DFT results

[r2SCAN] ordered Sn0.6Ge0.4Se2 (space group C2/m, No. 12), nanosheet, 2 monolayers: E_vac − E_VBM = 6.1 eV